Task: estimate the LDA result for tetragonal LiBSiSe4 (I-4, #82) (remark: doubtful).
Answer: me* 0.65 m0

Task: estimate the PBE+D3(BJ) result for trigonal InAl5N3As3 (P3m1, #156).
Answer: N(E) within ~0.4 eV of EF 0.194 states/eV per atom

Q: What does revTPSS give for orthorhombic PtSb4 (Ccce, #68)?
A: The N(E) within ~0.4 eV of EF is 0.550 states/eV per atom.

Q: What does PBE give for trigonal ordered Hg0.25Zn0.75Se0.5Te0.5 (P3m1, #156) (-1.5% (0001) biaxial strain)?
A: The E_strained − E_unstrained is 4.000 meV/atom and the direction-averaged in-plane stress σip (positive for tension) is -1.331 GPa.

Q: What does MACE-MPA-0 (machine-learned potential) give for MgCoSn2H6 (Amm2) (remark: doubtful: it relaxed to a cell whose proportions differ from the given one's by over 8%)?
A: The cell volume per atom is 13.5 Å³ per atom.

Task: estimate the rev-vdW-DF2 result for orthorhombic ordered CdS0.5Se0.5 (Amm2, #38).
Answer: formation energy -0.43 eV per atom

Task: estimate the LDA result for B2 CaCd (Pm-3m) (on the lattice of CaIn).
Answer: N(E) within ~0.2 eV of EF 0.627 states/eV per atom and Fermi-surface average of vF 7.044 10⁵ m/s

Q: What does PBEsol give for trigonal HfSi4C5 (P3m1, #156)?
A: The cell volume per atom is 11.3 Å³ per atom.

Q: What does r2SCAN give for GaAlS3 (Cc)?
A: The me* is 0.38 m0.

Q: What does LDA give for SnGe7Si4 (P3m1) (+3% biaxial strain in the (0001) plane)?
A: The E_strained − E_unstrained is 21.30 meV/atom and the direction-averaged in-plane stress σip (positive for tension) is 4.942 GPa.

Task: estimate the PET-OMat-S (machine-learned potential) result for LiYSi2O6 (P4/mmm) (at 4 GPa).
Answer: GH 143.0 GPa, Young's modulus (Voigt–Reuss–Hill average) 358.6 GPa, C11 396.3 GPa, C12 155.2 GPa, C13 183.7 GPa and C33 346.2 GPa

Q: What does PET-OMat-S (machine-learned potential) give for monoclinic ordered Hf0.5Zr0.5Se2 (Pc, #7) (+1% (010) biaxial strain)?
A: The E_strained − E_unstrained is 1.945 meV/atom and the direction-averaged in-plane stress σip (positive for tension) is 1.336 GPa.

Q: What does PBE+D3(BJ) give for Sb2Te3 (R-3m) (+1% biaxial strain in the (0001) plane)?
A: The strain component in the direction normal to (0001) is -1.077 %.

Q: What does HSE06@PBE give for rhombohedral TeSO6 (R-3, #148) (1.5 GPa)?
A: The calculated lowest direct bandgap is 2.998 eV.

Q: What does SevenNet-l3i5 (machine-learned potential) give for ZrTi6N7 (C2/m)?
A: The GH is 140.8 GPa and the Young's modulus (Voigt–Reuss–Hill average) is 362.3 GPa.

Q: What does r2SCAN give for cubic Sr2TiMnO6 (Fm-3m, #225)?
A: The total magnetic moment per atom is 0.00 Bohr magnetons per atom.

Task: estimate the r2SCAN result for trigonal Sc2AlN3 (P-3m1, #164) (ordered P3m1 structure with 17% unlike-atom pairs).
Answer: cell volume per atom 10.3 Å³ per atom

Task: estimate the LDA result for cubic ordered Cd0.5Zn0.5In2O4 (F-43m, #216).
Answer: cell volume per atom 12.8 Å³ per atom

Q: What does MACE-MPA-0 (machine-learned potential) give for KMoAl2F6 (Fm-3m)?
A: The cell volume per atom is 20.1 Å³ per atom.

Task: estimate the PBE result for TiFe3Co2 (Cmmm) (-2% biaxial strain in the (010) plane) (remark: doubtful).
Answer: calculated bandgap energy 0.00 eV

Task: estimate the GFN1-xTB (tight binding) result for orthorhombic AlB3N3P (Pmm2, #25).
Answer: min. optical phonon freq. at Γ (imag. as negative) -243.6 cm⁻¹

Q: What does LDA give for a sheet of LiSbSe2 (remark: without LO-TO splitting)?
A: The highest phonon wavenumber at q = 0 (without LO–TO splitting) is 291 cm⁻¹.

Q: What does PBE+U give for orthorhombic KNa4CrO4 (Pmn2_1, #31)?
A: The formation energy is -1.67 eV per atom.

Task: estimate the GFN1-xTB (tight binding) result for rutile titania (ε_biax = +1% in the (001) plane, all other strains zero).
Answer: E_strained − E_unstrained 1.663 meV/atom and direction-averaged in-plane stress σip (positive for tension) 2.815 GPa